Computed values

* [TiCl(OH)(H2O)4]+ in aqueous media, octahedral, S = 1/2: B3LYP-D4/C-PCM with no outer waters Ti–Cl bond distance 2.406 Å, bond distance between titanium and the hydroxyl oxygen 1.833 Å, distance from Ti to the nearest coordinated water oxygen 2.133 Å, longest Ti–OH2 bond length 2.243 Å